Computed values

Formula & Symmetry & Functional & Remark & Result \\
\hline
hexagonal NaU₃O₅S₃ & P6̄2m, No. 189 & DFT (r2SCAN) & - & distance to the next valence band of its spin 0.04 eV \\
hexagonal LiAgC₂ & P6̄m2, No. 187 & hybrid DFT (HSE06) & - & theoretical band gap 2.2 eV \\
rhombohedral Sc₈GeP₃Se₄ & R3̄m, No. 166 & DFT (r2SCAN) & metallic, and in good metals electrons carry most of the heat & bulk over shear modulus 1.46; longitudinal sound speed 6.29 km/s; transverse sound speed 3.76 km/s; mean sound speed 4.17 km/s; Debye temperature 458 K; minimum lattice thermal conductivity 1.0 W/(m K) \\
Mg2Pt3Si5 & Cmc21 & DFT (r2SCAN) & - & absorption of a small sphere in water (400 to 700 nm) 14 μm²/μm³; absorption of a small sphere in water (700 to 1350 nm) 5.7 μm²/μm³ \\
monoclinic Sc₃Ir₇Si₄ & C2/m, No. 12 & DFT (r2SCAN) & - & elastic constant (C44) 96.6 GPa; elastic constant (C55) 108 GPa; elastic constant (C66) 139 GPa; elastic constant (C15) -13.7 GPa; elastic constant (C25) 10.2 GPa; elastic constant (C35) 14.8 GPa \\
tetragonal ordered IrGa₀.₇₅Al₀.₂₅ & P4/mmm, No. 123 & DFT (r2SCAN) & - & nearest neighbours (Ir–Al) 2.60 Å; nearest neighbours (Ir–Ga) 2.61 Å \\
rhombohedral Ca₂Au₁₅Bi₂ & R3̄m, No. 166 & DFT (r2SCAN) & - & absorption of a small sphere in water (400 to 700 nm) 23 μm²/μm³; absorption of a small sphere in water (700 to 1350 nm) 3.6 μm²/μm³ \\
cubic PdAgAuIn & F4̄3m, No. 216 & DFT (r2SCAN) & - & absorption of a small sphere in water (400 to 700 nm) 35 μm²/μm³; absorption of a small sphere in water (700 to 1350 nm) 0.84 μm²/μm³ \\